DFT results

Task: estimate the r2SCAN+U result for monoclinic Tl3UCl6 (P21/c).
Answer: electrons per atom (filled shells, Cl 3p) 5.4 and band centre from the valence band top (filled shells, Cl 3p) -4.06 eV

Q: What does r2SCAN+U give for trigonal KMgNiAtO6 (P312)?
A: The electrons per atom (filled shells, K 3p) is 6.0, the band centre from the valence band top (filled shells, K 3p) is -11.67 eV, the electrons per atom (filled shells, Ni 3d) is 8.2, the band centre from the valence band top (filled shells, Ni 3d) is -2.36 eV, the electrons per atom (filled shells, At 6p) is 1.6 and the band centre from the valence band top (filled shells, At 6p) is -5.67 eV.

Task: estimate the r2SCAN+U result for monoclinic Li4Co3V(PO4)4 (Pm).
Answer: electrons per atom (filled shells, O 2p) 5.1 and band centre from the valence band top (filled shells, O 2p) -5.94 eV

Q: What does DFT (r2SCAN) give for hexagonal Zr6RhGa2 (P-62m)?
A: The electrons per atom (filled shells, Zr 4d) is 3.0, the band centre from the Fermi level (filled shells, Zr 4d) is -1.53 eV, the electrons per atom (filled shells, Rh 4d) is 8.2, the band centre from the Fermi level (filled shells, Rh 4d) is -3.38 eV, the electrons per atom (filled shells, Ga 4s) is 1.2 and the band centre from the Fermi level (filled shells, Ga 4s) is -6.34 eV.